Calculated properties

Hf₃Ti₂NbCoSb₂ (#38) by DFT (r2SCAN) -> mean Nb–neighbor distance (13 nearest neighbors) 3.120 Å